Simulation summary

We ran diffusion Monte Carlo on cohesion (with LDA's fixed nodes, against r2SCAN+rVV10) on Sc2CCl2 (space group R-3m) and found that its change in cohesive energy on going from DFT to diffusion QMC is -0.23 eV atom⁻¹. When KBaMn4P4 (space group P4/mmm) is calculated with DFT-r2SCAN, the mean atomic volume is 21.1 Å^3/atom.